{"formula": "initially clean Cu(110) after adsorption of 5.6 I atoms per nm²", "case": "removal of one surface atom as CuI(g), 0.72 nm² cell", "xc": "RPBE//r²SCAN+rVV10", "remark": "not checked against measurements; an upper bound", "E_rem, lowest value among the sites found, any ligands sourced from the surface [eV]": 2.47}
{"formula": "HCl-covered Si(110):H (one H atop each top-layer Si atom, 3.2 adsorbed HCl per nm²)", "case": "removal of one surface atom as SiCl4(g), 1.25 nm² cell", "xc": "rev-vdW-DF2//r²SCAN+rVV10", "remark": "not checked against measurements; a rebuilt layer, which a real surface needn't reach; an upper bound", "E_rem, lowest value among the sites found, any ligands sourced from the surface [eV]": 2.60}